First-principles data

InBaH₃ (Pm3̄m) (keeping the LiBaH₃ lattice) was studied in vdW-DF-cx, where its density of states within about 0.2 eV of the Fermi level equals 0.396 states/eV per atom.